ScMg2Cu (space group Cmcm, no. 63) / DFT-r2SCAN / width of the hyperbolic frequency range: 0.00 eV / absorptive part ε_2 of the interband dielectric function averaged from 800 to 2500 nm: 48
AgAu2Bi (space group P4/mmm, no. 123) / DFT-r2SCAN / width of the hyperbolic frequency range: 0.00 eV / absorptive part ε_2 of the interband dielectric function averaged from 800 to 2500 nm: 30
Ca3Au4Ga7 (space group C2/m, no. 12) / DFT-r2SCAN / width of the hyperbolic frequency range: 0.00 eV / absorptive part ε_2 of the interband dielectric function averaged from 800 to 2500 nm: 59
Sr2AgZn4Al3 (space group P-4m2) / DFT-r2SCAN / width of the hyperbolic frequency range: 0.00 eV / absorptive part ε_2 of the interband dielectric function averaged from 800 to 2500 nm: 34